Calculations on Sc3InGa2Al4N10 (No. 5) with MS0 (remark: doubtful: it includes the strain energy of another functional's geometry) yield an E_mix (ref. In2GaAl2N5 and Sc2GaAl2N5, both I-4m2) of -6.751 meV atom⁻¹.